amorphous In-Zn oxide (In:Zn = 5:1), In atom (bonded to 6 O; 3.29 Å from the defect) at interstitial H (charge -1; as H on metal; nearest metals Zn at 1.8 Å, In at 2.0 Å, In at 3.3 Å, In at 3.3 Å and In at 3.4 Å) | r²SCAN (remark: such values missed their lab check, which had only other elements; a learned potential made the glass; usually not the lowest form at this charge) | ¹¹⁵In NQCC (C_Q) 175 MHz | ηQ 0.51
gas-phase reaction Ru(C2H5)Cp(CO)2 + Si(NH2)(OSiH3)3 → Ru(NH2)Cp(CO)2 + Si(OSiH3)3(CH2CH3), second reactant: a molecular model of an amino group on oxide; surface modeled: silicon oxynitride | ωB97X-D3(BJ) | S(TS) − S(separated reactants) at 298 K and 1 bar on the singlet spin surface -252.2 J/(mol K) | ZPE correction to the singlet barrier height measured from the isolated reactants 3.2 kJ/mol
diamond cubic Si (#227), sodium interstitial, q = +1, point group Td | r²SCAN (remark: may depend on the cell's size and k-points) | ⟨d(Na–Si)⟩ over 4 Si neighbors of the defect Na 2.506 Å | net μ_spin 0 μB
the aqueous equilibrium [Sn(H2O)5]²⁺ + NH3 ⇌ [Sn(NH3)(H2O)4]²⁺ + H2O | r²SCAN-D4/SMD//B3LYP-D4 with no outer waters (remark: the same calculation in ωB97M-V/SMD missed its lab check; the method's mean absolute error on like measurements is 10.1 log units) | log K for binding at 25 °C 6.1
zinc-blende InP, substitutional cadmium impurity at the indium site paired with a phosphorus vacancy, charge 0, atom: P with 1 Cd at 2.49 Å and 3 In at 2.54 to 2.55 Å, 2.5 Å from the defect | r²SCAN (remark: the vacancy's electrons may be shared out unevenly) | ground-state Bader charge of P -0.82 e | shift in the QTAIM atomic charge of P from its value in the defect-free crystal 0.00 e
interstitial H in amorphous In-Y oxide (In:Y = 5:1), mean over sites | r²SCAN (remark: a learned potential made the glass; not checked against measurements; in r2SCAN it would probably ionise first at some sites) | lowest single-jump barrier, M–H → M′–H, charge -1 0.81 eV
WC (#187), freestanding (0001) thin film (t = 1.28 nm), 9-atomic-layer slab, W termination on both surfaces, ordered Cl overlayer adsorbed on the upper one at a coverage of 6.8 atoms/nm², 300 K, current ∥ [1-100] | PBEsol + non-self-consistent spin-orbit coupling on rescaled r²SCAN geometries (remark: not checked against measurements; the adsorbed atoms are so close that they probably repel and overlap) | width-normalized ballistic conductance at ΔEF = -0.2 eV 5.76 G₀/nm | width-normalized ballistic conductance at ΔEF = -0.1 eV 5.94 G₀/nm | width-normalized ballistic conductance at ΔEF = +0.1 eV 6.59 G₀/nm | width-normalized ballistic conductance at ΔEF = +0.2 eV 6.85 G₀/nm
GaN (#216), under (111)[1-10] shear, all other stress components relaxed | HSE06 on r²SCAN geometries (remark: on a coarse k-mesh that may miss the band edges) | bandgap at the r2SCAN peak stress 2.21 eV